Computed values

Within AM05, Cr2NbC2 [R-3m, No. 166] (uniaxial strain ε = +1.5% along [1-100]) is found to have a density of electronic states g(E) within roughly 0.2 eV on either side of the Fermi level of 0.935 states/eV per atom, a ΔE vs. the undeformed cell of 2.673 meV/atom and a uniaxial stress σ (positive in tension) of 5.412 GPa. Within DFT (PBEsol), YPtNi [Imma] (remark: doubtful: the average over energy may be far from the value at the Fermi level itself, and can even change the other way) is found to have a density of electronic states g(E) within roughly 0.2 eV on either side of the Fermi level of 0.538 states/eV per atom. Al4Zn3La2In [P-4m2, No. 115] was studied in AM05, where its density of electronic states g(E) within roughly 0.2 eV on either side of the Fermi level equals 0.285 states/eV per atom. CoRhRu2 [P2/m, No. 10] was studied in DFT-LDA (remark: doubtful: the average over energy may be far from the value at the Fermi level itself, and can even change the other way), where its density of electronic states g(E) within roughly 0.2 eV on either side of the Fermi level equals 1.148 states/eV per atom. Within r²SCAN+D3(BJ), AlCa3N [Pm-3m, No. 221] (cell parameters taken from Ca3GaN) is found to have a density of electronic states g(E) within roughly 0.2 eV on either side of the Fermi level of 0.640 states/eV per atom. Within LAK, GaSr2O4 [I4/mmm, No. 139] (cell parameters taken from Sr2AlO4) (remark: doubtful: the average over energy may be far from the value at the Fermi level itself, and can even change the other way) is found to have a density of electronic states g(E) within roughly 0.2 eV on either side of the Fermi level of 1.365 states/eV per atom. MoCaB4 [P6/mmm, No. 191] was studied in WC, where its density of electronic states g(E) within roughly 0.2 eV on either side of the Fermi level equals 0.210 states/eV per atom. InNbSc [I4mm, No. 107] was studied in hybrid DFT (HSE06), where its density of electronic states g(E) within roughly 0.2 eV on either side of the Fermi level equals 0.525 states/eV per atom and its average Fermi velocity equals 3.799 10⁵ m/s. Within DFT (r2SCAN), InB4As2P3 [R3m, No. 160] is found to have a density of electronic states g(E) within roughly 0.2 eV on either side of the Fermi level of 0.170 states/eV per atom. Within DFT (r2SCAN), HgCu2LaSi [I4mm, No. 107] (cell parameters taken from LaZn2HgSi) is found to have a density of electronic states g(E) within roughly 0.2 eV on either side of the Fermi level of 0.487 states/eV per atom. Within r²SCAN+SOC, Au2Hf [P6/mmm, No. 191] is found to have a density of electronic states g(E) within roughly 0.2 eV on either side of the Fermi level of 0.439 states/eV per atom and an average Fermi velocity of 6.496 10⁵ m/s. Within hybrid DFT (HSE06), Cu2IrMg [P4/mmm, No. 123] is found to have a density of electronic states g(E) within roughly 0.2 eV on either side of the Fermi level of 0.423 states/eV per atom and an average Fermi velocity of 6.010 10⁵ m/s. Within DFT (PBEsol), Zn2ZrCd [P4/mmm, No. 123] is found to have a density of electronic states g(E) within roughly 0.2 eV on either side of the Fermi level of 0.448 states/eV per atom, an average Fermi velocity of 6.191 10⁵ m/s, a Hill shear modulus of 39.80 GPa, a Young's modulus (Voigt–Reuss–Hill average) of 104.7 GPa, an elastic stiffness constant C11 of 127.2 GPa and an elastic stiffness constant C12 of 78.10 GPa. Within DFT (PBEsol), BaIn2 [Imma] (+1.5% biaxial strain in the (001) plane, other dimensions held) is found to have a density of electronic states g(E) within roughly 0.2 eV on either side of the Fermi level of 0.225 states/eV per atom, a ΔE vs. the undeformed cell of 3.577 meV/atom and an avg. in-plane stress (+ = tension) of 1.164 GPa. AgLiPd2Hf2 [Amm2, No. 38] was studied in DFT (r2SCAN), where its density of electronic states g(E) within roughly 0.2 eV on either side of the Fermi level equals 0.337 states/eV per atom. Within DFT (PBEsol), MnPtCaSi2 [I-4m2, No. 119] is found to have a density of electronic states g(E) within roughly 0.2 eV on either side of the Fermi level of 0.730 states/eV per atom, a spin polarisation near the Fermi level of -50.75 %, a Hill shear modulus of 67.35 GPa, a Young's modulus (Voigt–Reuss–Hill average) of 172.0 GPa, an elastic stiffness constant C11 of 221.6 GPa and an elastic stiffness constant C12 of 81.28 GPa.